wurtzite GaN [P63mc], P on N's site, charge +1, spin 1/2, about C1 symmetry, nucleus: Ga with 3 N at 1.93 Å and 1 P at 2.23 Å, 2.23 Å from the atom with the most spin by DFT-HSE06 (remark: the isotropic part lacks core polarization) => smallest-magnitude principal value of the ⁶⁹Ga hyperfine tensor -44.9 MHz, intermediate-magnitude principal value of the ⁶⁹Ga hyperfine tensor -46.7 MHz, ⁶⁹Ga principal hyperfine coupling constant (largest in magnitude) -50.6 MHz
β-Ga<sub>2</sub>O<sub>3</sub> [C2/m, no. 12], nitrogen interstitial, charge +2, spin 1/2, about C1 symmetry, nucleus: Ga with 3 O at 1.79 to 1.82 Å and 1 N at 1.98 Å, 1.98 Å from the atom with the most spin by DFT-HSE06 (remark: the isotropic part lacks core polarization) => smallest-magnitude principal value of the ⁶⁹Ga hyperfine tensor -36.2 MHz, intermediate-magnitude principal value of the ⁶⁹Ga hyperfine tensor -39.6 MHz, ⁶⁹Ga principal hyperfine coupling constant (largest in magnitude) -45.9 MHz